Computed values

r2SCAN + Landauer transport gives interstitial O at the asymmetric 61.9° grain boundary (1 -5 5)/(-7 -1 1) (Σ17) in bcc Mo (site ranked 26 of 60 from the most stable by a learned potential, 0.71 solute atoms per nm²) (remark: this method missed its lab check on pure metals' clean boundaries) a specific resistance added to the clean boundary's of 0.073 fΩ m², a specific resistance of 1.03 fΩ m², a mean electron reflection probability (incident from the (1 -5 5) grain) of 54.0 %, a mean electron reflection probability (incident from the (-7 -1 1) grain) of 56.5 % and a Landauer conductance per area of 0.5385 ×10¹⁵ S/m².

PBEsol + Landauer transport gives the Al-decorated (21-31) twin boundary of hcp-Ru (substituting for Ru, 1.07 solute atoms per nm²) (remark: the same calculation in r2SCAN missed its lab check on pure metals' clean boundaries; may not be converged) a specific resistance added to the clean boundary's of 0.060 fΩ m², a specific resistance of 0.827 fΩ m², a mean electron reflection probability of 55.5 % and a Landauer conductance per area of 0.6717 ×10¹⁵ S/m².

PBEsol + Landauer transport predicts that the fcc Cu Σ3(111)[1-10] symmetric tilt GB (coherent twin) with W solute (substituting for Cu, 1.51 solute atoms per nm²) (remark: the same calculation in r2SCAN missed its lab check on pure metals' clean boundaries; the solute hardly binds there; the solute's site lies off the boundary plane; may not be converged) has a specific resistance added to the clean boundary's of 0.49 fΩ m², a specific resistance of 0.517 fΩ m², a mean electron reflection probability of 36.6 % and a Landauer conductance per area of 0.7070 ×10¹⁵ S/m².

r2SCAN + Landauer transport predicts that solute C at the asymmetric Σ75 (3 -4 0)/(2 -11 10) interface between two CsCl-type RuAl grains misoriented by 52.2° (lowest arrangement found, 1.5 solute atoms per nm²) (remark: this method missed its lab check on pure metals' clean boundaries) has a specific resistance added to the clean boundary's of 0.184 fΩ m², a specific resistance of 1.52 fΩ m², a mean electron reflection probability (incident from the (3 -4 0) grain) of 67.4 %, a mean electron reflection probability (incident from the (2 -11 10) grain) of 67.5 % and a Landauer conductance per area of 0.4426 ×10¹⁵ S/m².